Computed values

Task: estimate the LDA result for InTlNa2Br4 (space group P2/m, no. 10).
Answer: calculated smallest direct gap 2.252 eV

Task: estimate the PBEsol result for SnCsF2Br (space group Cm, no. 8) (+1.5% strain along the [010] axis, no transverse cell relaxation).
Answer: mean distance to the nearest neighbour 2.406 Å, shortest distance from Sn to its first shell of neighbours 2.058 Å and longest distance from Sn to its first shell of neighbours 2.058 Å